Simulation summary

Q: What does HSE06 hybrid DFT give for TaB₃ (space group R-3m)?
A: The D(E) averaged from about 0.2 eV below to about 0.2 eV above E_F is 0.051 states/eV per atom.